Simulation summary

When CdMoF6 (R-3) is calculated with AM05, the net moment is 0.25 μB/atom. When CrV2MoO6 (R3) (-2.4% (0001) biaxial strain, out-of-plane dimension fixed) is calculated with HSE06 (remark: doubtful), the net moment is 0.00 μB/atom. When HfMn2Ni9 (I4/mmm) (I4/mmm order with 67% unlike pairs) is calculated with r²SCAN+rVV10, the net moment is 0.92 μB/atom. When Mn2Pd4InAs (R-3m) is calculated with PBEsol, the net moment is 1.06 μB/atom. When VCd3 (Pm-3m) (ε_[110] = -1.5%, uniaxial) is calculated with r2SCAN (remark: not the ground state), the net moment is 0.76 μB/atom. When tetragonal Ca3Mn2O7 is calculated with PBEsol+SOC (remark: not the ground state), the net moment is 0.50 μB/atom. We ran PBEsol on MnPtNiSn (F-43m) (at 4 GPa) and found that its net moment is 1.00 μB/atom. We ran r2SCAN on Ba2OsCoO6 (Fm-3m) (remark: not the ground state; doubtful: the cell isn't fully relaxed) and found that its net moment is 0.49 μB/atom. We ran EV93 on a free-standing 2D crystal of GdI3 (gadolinium(III) iodide) and found that its net moment is 1.75 μB/atom. When Y4FeRuCo2 (Pm) is calculated with HSE06 (remark: doubtful: the cells may be in different spin or electronic states, so their differences needn't come from the stated change), the net moment is 0.56 μB/atom. When Cd2FeO3Cl (P4/nmm) is calculated with optB88-vdW, the net moment is 0.61 μB/atom. When Fe2PtGa3 (P4/mmm) is calculated with r2SCAN (remark: doubtful: it relaxed to a cell whose proportions differ from the given one's by over 8%), the net moment is 0.72 μB/atom. When WRuCoAl (Pmmm) is calculated with PBEsol, the net moment is 0.41 μB/atom. We ran PBEsol on Ti4CoIr8Al3 (P4/mmm) (at 8 GPa) and found that its net moment is 0.15 μB/atom. When MoCo7 (P-6m2) is calculated with WC, the net moment is 0.84 μB/atom. We ran PBEsol on Ni5Ge (C2/m) (+2% equibiaxial strain in (100)) and found that its net moment is 0.09 μB/atom. We ran HSE06 on MnFeCo3PtNi2 (P2/m) (+1.2% biaxial strain in the (001) plane) and found that its net moment is 1.82 μB/atom. When CoFe7B4 (Amm2) (at 12 GPa) is calculated with PBEsol, the net moment is 0.92 μB/atom. We ran MS-PBEl on FePt5 (C2/m) (+2% equibiaxial strain in (100)) and found that its net moment is 0.78 μB/atom. When Sc2CrNi9 (P4/mmm) (ε_[001] = +1%, uniaxial) is calculated with BEEF-vdW, the net moment is 0.09 μB/atom. We ran r2SCAN on Rh5Co (P4/mmm) (ε_[001] = -1%, uniaxial) and found that its net moment is 0.00 μB/atom. We ran HSE06 on LiOsAs2O6 (R3) and found that its net moment is 0.30 μB/atom. We ran r2SCAN on HfCo2Sn (P4/mmm) and found that its net moment is 0.51 μB/atom. As measured, HfCo2Sn (Fm-3m) has a saturation moment per atom of 0.388 μB (at 4.2 or 5 K). When Mn4GaC2As (P-6m2) (at 1.5 GPa) is calculated with LDA, the net moment is 0.80 μB/atom. When CuFe3PtNi (Pmm2) (at 2.5 GPa) is calculated with PBEsol, the net moment is 1.50 μB/atom. We ran rMS-RPBEl on UAu4Al (F-43m) and found that its net moment is 0.48 μB/atom. We ran HSE06 on GdSH (P4/nmm) and found that its net moment is 2.33 μB/atom. When BaVMnP2 (I-4m2) (-0.75% biaxial strain in the (001) plane) is calculated with r2SCAN (remark: doubtful), the net moment is 0.34 μB/atom. We ran r²SCAN-L on VFe2Pt2 (C2/m) (remark: doubtful) and found that its net moment is 0.89 μB/atom. When Co6In2SnSb (P-6m2) is calculated with PBEsol, the net moment is 0.51 μB/atom. When PbCuPt2O6 (Cmmm) is calculated with LAK, the net moment is 0.00 μB/atom. We ran r²SCANh on BaCaMnO4 (I4mm) (+1.5% uniaxial strain along [001], other dimensions held) and found that its net moment is 0.00 μB/atom.